compound	space group	functional	result
Ni-Cu-Al compound Ni₃CuAl₅	#160	r2SCAN	volume 13.0 Å³ per atom
MnP-type RhSi	-	r2SCAN	rise of the highest Raman-active line for 1% of linear compression 22.1 cm⁻¹
Pd6Te	R-3m	r2SCAN	energy of formation -0.12 eV per atom
barium gold arsenide Ba₂AuAs	#225	HSE06	computed band gap 0.92 eV